First-principles data

Calculations on the reaction Y-O + NH3 → Y-NH2 + H-O of one molecule with one Y-O bond in vitreous Y2Si2O7 (one 2.26 Å Y–O bond picked for a low transition state and a low product, attacked Y bonded to 8 O, leaving O bonded to 1 Si and 2 Y at 98° and 141° to the bond) with r²SCAN+rVV10 (remark: a learned potential made the glass; other bonds change too; the attacked bond doesn't fully break) yield a ZPE correction to the TS energy (relative to the gas-phase molecule and the empty glass) of 0.07 eV and a reaction-energy zero-point correction ΔZPE (free gas and pristine glass as reference) of 0.09 eV. Calculations on the reaction O-H* + MoCl5 → O-MoCl4* + HCl (first ligand exchange) on hydroxylated monoclinic HfO2(-111) surface with terminal and bridging OH densities of 2.3 and 2.3 nm⁻², respectively (periodic surface cell, 1.31 nm²) with r²SCAN+rVV10 yield a ΔZPE of the transition state relative to the separated reactants of -0.11 eV and a ZPE contribution to the overall reaction energy, with reactants and products both at infinite separation of -0.10 eV.